r²SCAN+rVV10 predicts that the orthorhombic VW<sub>3</sub>Si<sub>8</sub> (010) surface [Immm] (7.9-Å-thick slab) (remark: doubtful: it includes the strain energy of another functional's geometry) has a surface energy σ of 2.8 J/m².

DFT (LDA) predicts that the (0001) surface of α-quartz GeO2 [P3221] (9.5 Å film) (remark: doubtful: it includes the strain energy of another functional's geometry) has a surface energy σ of 0.7 J/m².

DFT-PBEsol gives the wurtzite LiBr (10-10) surface (10.7-Å-thick slab) a surface energy σ of 0.2 J/m².

PET-OMat-S (machine-learned potential) predicts that the rocksalt CdSe (001) surface (14.3-Å-thick slab) has a surface energy σ of 0.2 J/m².

r²SCAN+rVV10 gives the rutile-type RhO<sub>2</sub> (110) surface (9.5-Å-thick slab) (remark: doubtful: it includes the strain energy of another functional's geometry) a surface energy σ of 1.7 J/m².

DFT-r2SCAN gives the (110) surface of ZnO [F-43m] (8.0 Å film) a surface energy σ of 1.2 J/m².

DFT-PBE predicts that the (010) surface of modderite (CoAs) (7.0-Å-thick slab) has a surface energy σ of 1.2 J/m².

RPBE gives the (101) surface of Zr2Si [I4/mcm] (6.2 Å film) (remark: doubtful: it includes the strain energy of another functional's geometry) a surface energy σ of 1.9 J/m².

PET-MAD-S 1.6 (machine-learned potential) gives the (110) surface of AgI [Fm-3m] (10.6 Å film) a surface energy σ of 0.3 J/m².

PBE+D3(BJ) predicts that the (11-20) surface of AuSbTe2 [R3m] (4.1 Å film) (remark: doubtful: it includes the strain energy of another functional's geometry) has a surface energy σ of 0.6 J/m².

MACE-MPA-0 (machine-learned potential) gives the orthorhombic CoNiB (010) surface [Ima2] (7.4-Å-thick slab) a surface energy σ of 3.1 J/m².

DFT-PBE gives the trigonal In<sub>6</sub>SbAs<sub>2</sub>P<sub>3</sub> (10-10) surface [P31m] (19.5-Å-thick slab) a surface energy σ of 0.4 J/m².

DFT-r2SCAN gives the orthorhombic perovskite SrHfO<sub>3</sub> (001) surface [Pnma] (8.6-Å-thick slab) a surface energy σ of 1.5 J/m².

DFT-r2SCAN predicts that the (110) surface of TlBi [F-43m] (14.5 Å film) (remark: doubtful: the cells may differ in a second way, such as a distortion that only some of them made, so their differences needn't come from the stated change) has a surface energy σ of 0.2 J/m².

PBE+D4+U gives the tetragonal LaCuOSe (100) surface [P4/nmm] (6.0-Å-thick slab) (remark: doubtful: it includes the strain energy of another functional's geometry) a surface energy σ of 1.1 J/m².

DFT-PBE predicts that the (111) surface of ceria (CeO2) [Fm-3m] (6.3 Å film) has a surface energy σ of 0.7 J/m². In the lab, CeO2 (Fm-3m) shows a mean surface energy of 1.16 J/m² (surface enthalpy, anhydrous surface, averaged over facets, calorimetry on nanoparticles).

SevenNet-l3i5 (machine-learned potential) gives the (100) surface of rutile (TiO<sub>2</sub>) (6.9-Å-thick slab) a surface energy σ of 0.7 J/m². When TiO2 (rutile, P42/mnm) is measured, the mean surface energy is 2.2 J/m² (calorimetry).

DFT-PBEsol gives the tetragonal SrCaPCl (110) surface [P4/mmm] (15.2-Å-thick slab) a surface energy σ of 0.3 J/m².

CHGNet 0.3.0 (machine-learned potential) predicts that the (010) surface of orthorhombic PtSi [Pnma] (3.6 Å film) has a surface energy σ of 0.9 J/m².

DFT-PBE gives the rhombohedral HfZrCN (11-20) surface [R3m] (9.8-Å-thick slab) a surface energy σ of 3.1 J/m².

DFT-PBE gives the hexagonal MoPb<sub>2</sub> (0001) surface [P6<sub>4</sub>22] (12.6-Å-thick slab) (remark: doubtful: it includes the strain energy of another functional's geometry) a surface energy σ of 0.5 J/m².

DFT-PBE gives the scheelite-type PbWO<sub>4</sub> (001) surface (12.3-Å-thick slab) a surface energy σ of 0.2 J/m².

SCAN gives the rhombohedral PbMgSe<sub>2</sub> (11-20) surface [R-3m] (8.1-Å-thick slab) (remark: doubtful: it includes the strain energy of another functional's geometry) a surface energy σ of 0.4 J/m².

SevenNet-0 (machine-learned potential) gives the rhombohedral LaAuO<sub>2</sub> (11-20) surface [R-3m] (5.8-Å-thick slab) a surface energy σ of 0.7 J/m².

DFT (LDA) predicts that the SC16 AlAs (001) surface (7.0-Å-thick slab) (remark: doubtful: it includes the strain energy of another functional's geometry) has a surface energy σ of 0.6 J/m².

DFT (LDA) gives the (11-20) surface of RuWN2 [P3m1] (8.5 Å film) a surface energy σ of 1.7 J/m².

WC predicts that the rhombohedral ordered In<sub>0.5</sub>Ga<sub>0.5</sub>Bi (11-20) surface [R-3m] (6.4-Å-thick slab) has a surface energy σ of 0.5 J/m².

DFT (LDA) predicts that the marcasite FeTe<sub>2</sub> (010) surface (12.2-Å-thick slab) (remark: doubtful) has a surface energy σ of 1.2 J/m².

DFT-PBEsol predicts that the (11-20) surface of NiAuCu2In2 [P3m1] (4.4 Å film) has a surface energy σ of 1.0 J/m².

PET-OMat-S (machine-learned potential) predicts that the tetragonal BaNi<sub>2</sub>As<sub>2</sub> (100) surface (12.2-Å-thick slab) has a surface energy σ of 0.6 J/m².

PET-MAD-S 1.6 (machine-learned potential) predicts that the (100) surface of Zr2SiGe [Pmn21] (3.8 Å film) has a surface energy σ of 1.7 J/m².

DFT-PBE gives the WC-type NbN (11-20) surface [P-6m2] (5.9-Å-thick slab) (remark: doubtful: it includes the strain energy of another functional's geometry) a surface energy σ of 2.8 J/m².